DFT results

- ScYAl₂O₆ (space group P-3m1): DFT (PBEsol) wavenumber of the lowest-lying optical phonon at the Brillouin zone centre (negative if imaginary) 121.2 cm^-1, average ε_∞ 4.005, mean long-wavelength refractive index 2.001, birefringence (n_e − n_o) -0.059
- SnPb₃O₆ (space group R3): r2SCAN+rVV10 (remark: doubtful: two programs disagree under rev-vdW-DF2) hole effective mass (harmonic mean over directions) 1.175 mₑ
- Zn₃STe₂ (space group P1): Stillinger-Weber (force field) (remark: doubtful: it relaxed to a cell whose proportions differ from the given one's by over 8%) bulk modulus K 114 GPa
- Hg2Be3Se3Te2 (space group Cm), -2% uniaxial strain along [010]: GW (G₀W₀@r2SCAN) theoretical minimum vertical band gap 1.370 eV
- Mn2InTaO6 (space group R3): HISS theoretical band gap E_g 4.87 eV
- Ba₂SrCaP₂O (space group Cmme): hybrid DFT (HSE06) theoretical band gap E_g 1.23 eV
- Ta₃NbRu₃Co (space group Amm2): DFT (r2SCAN) electronic density of states near the Fermi level (within about 0.2 eV) 0.811 states/eV per atom
- GaIn3N2Sb2 (space group Pm), +1.2% uniaxial strain along [001]: DFT (r2SCAN) d_max from Ga to its first coordination shell 1.960 Å, average lateral strain -0.202 %